Calculated properties

orthorhombic PbSr₂ [Pnma] by DFT-HSE06 -> calculated smallest direct gap 0.26 eV
monoclinic AlNbO4 [C2/m] by r2SCAN+rVV10 -> volume per atom 11.7 Å³/atom